DFT results

Crystal; Case; Functional; Remark; Result
surface obtained by adding 10.1 S atoms per nm² to bare Mo(100); recoil ejection of S from the surface, 0.79 nm² slab at 0 K, outermost S with 4 bonds to substrate Mo, launched at 5.7 eV along the outward normal, single run; r²SCAN molecular dynamics; -; "force pulling the S atom back toward the surface at 9.22 fs 3.12 eV/Å; force pulling the S atom back toward the surface at 20.33 fs 3.31 eV/Å; force pulling the S atom back toward the surface at 35.26 fs 2.50 eV/Å; force pulling the S atom back toward the surface at 52.57 fs 0.90 eV/Å; force pulling the S atom back toward the surface at 77.73 fs 0.45 eV/Å; force pulling the S atom back toward the surface at 111.7 fs 0.12 eV/Å"
a-Al2O3/a-InGa3Zn2O8 stack; "O atom (bonded to 1 Ga at 1.74 Å and 1 Zn at 1.81 Å with an angle of 123°; 4.0 Å from the defect's centre; 0.8 Å into the amorphous InGa3Zn2O8 from the interface) at N on O's site with added H (charge +6; 1.6 Å into the amorphous InGa3Zn2O8 from the interface) in a stack"; r²SCAN ΔSCF on HSE06 geometries; "atoms' shifts narrowly missed their lab check; one small model of the interface; includes a wider rearrangement of the stack; an unsure alignment"; O 1s CLS vs. the same atom with the defect absent 0.15 eV
beta-Ga2O3; magnesium incorporated on the gallium sublattice paired with sulfur incorporated on the oxygen sublattice, charge 0, spin 1/2, on the O site with 3 Ga at a mean 1.91 Å and the Ga site with 6 O at a mean 2.00 Å, about C1 symmetry, nucleus: Ga with 5 O at 1.93 to 2.08 Å and 1 S at 2.33 Å, 2.33 Å from the atom with the most spin; HSE; "this charge is never the stable one; the isotropic part lacks core polarization"; "A_iso(⁶⁹Ga) -41.3 MHz; anisotropic part (A∥ − a_iso)/2 of the ⁶⁹Ga hyperfine interaction -0.77 MHz"
a Ga dangling bond (backed by three As) with added OH near the interface of HfO2 on GaAs(110); 0.9 Å into the GaAs from interface 2, the lower (110) face of GaAs against HfO2; HISS; "one site in one model; shallow levels aren't counted; a lower structure may be missing; the passivant also bonds to other atoms"; equilibrium defect charge state across the full band gap of GaAs 0.00 e